DFT results

Crystal & System & Functional & ⁶⁹Ga quadrupole coupling constant [MHz] & Site spin magnetisation (Voronoi-cell integration) [electrons] \\
\hline
GaN & point defect Co_Ga, charge +1, spin 5/2, about C3v symmetry, nucleus: Ga with 4 N at 1.93 to 1.99 Å, 3.19 Å from the atom with the most spin, mean of 3 alike & r²SCAN on HSE06 geometries & 14.2 & 0.011 \\